Simulation summary

At the ωB97M-V/SMD//B3LYP-D4 level, the HCl + Ge(OH)2(OGeH3)2 reaction yielding GeH3(OH) + GeCl(OH)2(OGeH3) in water (undissociated molecules at 1 mol/L in pure water, no explicit solvent) (remark: checked against only a few measurements) shows a ΔG of reaction (25 °C) of -30.6 kJ/mol and a change in electronic energy on reaction of -28.1 kJ/mol.
According to PBE0-D3(BJ)/SMD//B3LYP-D4, the aqueous reaction HF + H16OSi10 (SMILES O[SiH]1[SiH]2[SiH2][SiH]3[SiH2][SiH]([SiH2]2)[SiH2][SiH]1[SiH2]3) → H17FOSi10 (SMILES O[SiH](F)[SiH]1[SiH2][SiH]2[SiH2][SiH2][SiH2][SiH]([SiH2]2)[SiH2]1) (undissociated molecules at 1 mol/L in pure water, no explicit solvent) (remark: checked against only a few measurements; the continuum hydrates HF too weakly) has a ΔG of reaction (25 °C) of -69.3 kJ/mol.
At the LC-ωPBE-D3(BJ)/SMD//B3LYP-D4 level, the aqueous reaction H2O + Ge(OH)2(SiH3)2 → Ge(OH)3(SiH3) + SiH4 (undissociated molecules at 1 mol/L in pure water, no explicit solvent) (remark: checked against only a few measurements) shows a ΔG of reaction (25 °C) of -33.3 kJ/mol.
According to DLPNO-CCSD(T)/CBS//B3LYP-D4 plus ωB97M-V/SMD solvation, the H2O + Ge(SiH3)3(OSiH3) reaction yielding Ge(OH)(SiH3)2(OSiH3) + SiH4 in water (undissociated molecules at 1 mol/L in pure water, no explicit solvent) (remark: checked against only a few measurements) has a ΔG of reaction (25 °C) of -17.3 kJ/mol.
According to ωB97M-V/C-PCM//B3LYP-D4, the H2O + SiH(OH)(SiH3)2 reaction yielding SiH(OH)2(SiH3) + SiH4 in water (undissociated molecules at 1 mol/L in pure water, no explicit solvent) (remark: checked against only a few measurements) has a ΔG of reaction (25 °C) of -114.3 kJ/mol.
At the LC-ωPBE-D3(BJ)/SMD//B3LYP-D4 level, the aqueous reaction H2O + GeF(OH)2(SiH3) → GeF(OH)3 + SiH4 (undissociated molecules at 1 mol/L in pure water, no explicit solvent) (remark: checked against only a few measurements) shows a ΔG of reaction (25 °C) of -16.9 kJ/mol.
At the DLPNO-CCSD(T)/CBS//B3LYP-D4 plus ωB97M-V/SMD solvation level, the Si(OH)3(NHCH3) + H2O reaction yielding CH3(NH2) + Si(OH)4 in water (undissociated molecules at 1 mol/L in pure water, no explicit solvent) (remark: checked against only a few measurements) shows a ΔG of reaction (25 °C) of -51.2 kJ/mol.
According to PBE0-D3(BJ)/SMD//B3LYP-D4, the HF + InCl2(AsH2)(H2O) reaction yielding AsH3 + InFCl2(H2O) in water (undissociated molecules at 1 mol/L in pure water, no explicit solvent) (remark: checked against only a few measurements; the continuum hydrates HF too weakly) has a ΔG of reaction (25 °C) of 27.5 kJ/mol.
At the r2SCAN-D4/SMD//B3LYP-D4 level, the HF + Si(OH)2(NHSiH3)(CH2SiH3) reaction yielding SiH3(NH2) + SiF(OH)2(CH2SiH3) in water (undissociated molecules at 1 mol/L in pure water, no explicit solvent) (remark: checked against only a few measurements; the continuum hydrates HF too weakly) shows a ΔG of reaction (25 °C) of -81.1 kJ/mol.
According to DLPNO-CCSD(T)/CBS//B3LYP-D4 plus ωB97M-V/SMD solvation, the HF + GeHF(GeH3)2 reaction yielding GeF2(GeH3)2 + H2 in water (undissociated molecules at 1 mol/L in pure water, no explicit solvent) (remark: checked against only a few measurements; the continuum hydrates HF too weakly) has a ΔG of reaction (25 °C) of -39.3 kJ/mol.
At the ωB97M-V/C-PCM//B3LYP-D4 level, the aqueous-phase reaction between H3PO4 and SiCl(OH)2(NHSiH3) giving SiCl(OH)2(OP(O)(OH)2) and SiH3(NH2) (undissociated molecules at 1 mol/L in pure water, no explicit solvent) (remark: checked against only a few measurements) shows a ΔG of reaction (25 °C) of -22.8 kJ/mol.
According to ωB97M-V/SMD//B3LYP-D4, the H2O2 + Ga(OH)2(PH2)(H2O) reaction yielding H2O + Ga(OH)2(OPH2)(H2O) in water (undissociated molecules at 1 mol/L in pure water, no explicit solvent) (remark: checked against only a few measurements) has a ΔG of reaction (25 °C) of -337.3 kJ/mol and a change in electronic energy on reaction of -351.3 kJ/mol.
At the r2SCAN-D4/SMD//B3LYP-D4 level, the aqueous reaction H2O + SiF3(OH) → HF + SiF2(OH)2 (undissociated molecules at 1 mol/L in pure water, no explicit solvent) (remark: checked against only a few measurements; the continuum hydrates HF too weakly) shows a ΔG of reaction (25 °C) of 22.8 kJ/mol.
At the LC-ωPBE-D3(BJ)/SMD//B3LYP-D4 level, the aqueous reaction CH3C(O)OOH + GeH2(OH)(SiH3) → CH3COOH + GeH(OH)2(SiH3) (undissociated molecules at 1 mol/L in pure water, no explicit solvent) (remark: checked against only a few measurements) shows a ΔG of reaction (25 °C) of -380.1 kJ/mol.
At the PBE0-D3(BJ)/SMD//B3LYP-D4 level, the HF + Si(OH)3(SiH2OH) reaction yielding SiH2F(OH) + SiH(OH)3 in water (undissociated molecules at 1 mol/L in pure water, no explicit solvent) (remark: checked against only a few measurements; the continuum hydrates HF too weakly) shows a ΔG of reaction (25 °C) of -146.7 kJ/mol.
According to ωB97M-V/C-PCM//B3LYP-D4, the HF + GeF(OH)2(SiH3) reaction yielding GeF2(OH)2 + SiH4 in water (undissociated molecules at 1 mol/L in pure water, no explicit solvent) (remark: checked against only a few measurements) has a ΔG of reaction (25 °C) of -35.2 kJ/mol.